Simulation summary

When O8Si3Ti (No. 12) (at the lattice parameters of GeSi3O8) is calculated with vdW-DF-C09, the effective mass of electrons is 2.22 m_e.
We ran DFT-r2SCAN on BiLiO12V4 (No. 2) (at p = 5 GPa) (remark: doubtful) and found that its effective mass of electrons is 2.19 m_e.
We ran RPBE on Ge8SSe7 (Cm) and found that its effective mass of electrons is 0.23 m_e.
We ran DFT-PBE on AlGaIn4P6 (No. 8) and found that its effective mass of electrons is 0.07 m_e.